Computed values

Task: estimate the hybrid DFT (HSE06) result for PaSc2K2S6 [C2/m, #12].
Answer: calculated direct gap Eg^dir 1.65 eV

Task: estimate the DFT (r2SCAN) result for Sn2InPdBa [I4mm, #107].
Answer: unscreened free-carrier plasma energy ħω_p 4.00 eV, energy of the lowest-lying plasmon 11.29 eV, negative of the ratio of the real to the imaginary part of the permittivity at 633 nm 0.27, percentage of solar radiation absorbed by an opaque slab 37 %, visible light transmittance of a 10 nm film 33 % and hyperbolic window width 0.00 eV

Q: What does DFT (r2SCAN) give for Co4ZnGa11 [P2/m]?
A: The Drude plasma energy ħΩ_p is 2.18 eV, the Fermi velocity vF (rms) is 2.78 ×10⁵ m/s, the ρ0λ product is 31.6 ×10⁻¹⁶ Ω m², the lowest free-carrier plasma energy is 1.66 eV, the ħω_p (max) is 2.85 eV and the ρλ product along the best axis is 19.3 ×10⁻¹⁶ Ω m².

Task: estimate the DFT (r2SCAN) result for Cu7Sr2 [R-3m, #166].
Answer: mean atomic volume 16.8 Å³ per atom